ilmenite-type ZnGeO3, n-type carriers by PBEsol on HSE06 bands => highest phonon energy 88 meV
Sc2In2N in R-3m by DFT-r2SCAN => highest phonon energy 59 meV
BaAu2 in P6/mmm by DFT-r2SCAN => highest phonon energy 15 meV
InTe-II by DFT-r2SCAN => highest phonon energy 15 meV
WRu3 in P6_3/mmc by PBEsol + spin-orbit coupling => highest phonon energy 33 meV
RhHf2N2 in I4/mmm by DFT-r2SCAN => highest phonon energy 83 meV
chalcopyrite AgAlS2 in I-42d, n-type carriers by PBEsol on HSE06 bands => highest phonon energy 61 meV
Y4Rh7Sn6 in Im-3m by DFT-r2SCAN => highest phonon energy 29 meV
Sc4ZnAl3 in R-3m by DFT-r2SCAN => highest phonon energy 43 meV
rock-salt ScP by DFT-r2SCAN => highest phonon energy 45 meV
Pt2Si in I4/mmm by DFT-r2SCAN => highest phonon energy 54 meV
CsCl-type ScAl by DFT-r2SCAN => highest phonon energy 44 meV
Y4Mg3In in R-3m by DFT-r2SCAN => highest phonon energy 28 meV
WAl12 in Im-3 by PBEsol + spin-orbit coupling => highest phonon energy 47 meV
HfZr3N in Pm-3m by PBEsol + spin-orbit coupling => highest phonon energy 66 meV
HfTa3C4 in Pm-3m by DFT-r2SCAN => highest phonon energy 92 meV